First-principles data

Formula; Space group; System; lab value; Functional; Remark; Result
trigonal WVS₂Se₂; #156; neutral Se-on-W antisite defect (Se_W), 24-atom cell, from the pure elements; -; PBE+D3(BJ); -; defect formation energy 5.39 eV
monoclinic InScAl₂O₆ (010); #14; 7.7 Å film; -; DFT (r2SCAN); -; EA 3.59 eV
WGeSi; Amm2; neutral W-on-Ge antisite (next to 2 Ge, 3 Si and 5 W), 24-atom cell; -; r2SCAN+SOC; -; density of states N(E) averaged over approximately EF ± 0.4 eV 0.278 states/eV per atom
trigonal Cu₂ZrP₂; #164; -; -; WC; -; density of states N(E) averaged over approximately EF ± 0.2 eV 0.143 states/eV per atom
monoclinic ordered Sn₀.₂₅Ge₀.₆₂₅Si₀.₁₂₅; #6; -; -; DFT-PBEsol; -; mean Si–neighbor distance (4 nearest neighbors) 2.485 Å
orthorhombic MoReSn₂S₈; #25; -; -; rev-vdW-DF2; -; density of states N(E) averaged over approximately EF ± 0.4 eV 0.331 states/eV per atom
tetragonal MoGeSi (110); #107; 4.6 Å film; -; DFT-PBEsol; -; surface formation energy 2.10 J/m2
FeAs2; Pnnm; -; band gap 0.22 eV (298 K); DFT-PBE; -; "theoretical maximum gap around the Fermi energy 0.282 eV; theoretical gap between the highest occupied and lowest unoccupied levels 0.282 eV"
Mo; Im-3m; Cr substituting for Mo, 1 in 32; -; DFT-PBE; -; "lattice parameter a 3.153 Å; average bond length at the dopant site (8 nearest neighbors) 2.707 Å; volume change per atom -0.739 %"
arsenopyrite iron arsenic sulfide (010); -; 11.2 Å film; -; DFT-PBEsol; doubtful; ionisation energy 4.85 eV
NbMo3Se5Te3; P3m1; As substituting for Se (site 4 of 5), 20% As; -; rev-vdW-DF2; -; "lattice parameter a 3.430 Å; lattice parameter c 26.28 Å; average bond length at the dopant site (3 nearest neighbors) 2.553 Å; volume change per atom -1.064 %"
monoclinic ordered Hf₀.₅Ti₀.₅O₂ (010); #11; 7.7 Å film; -; PBEsol+U; -; EA 3.29 eV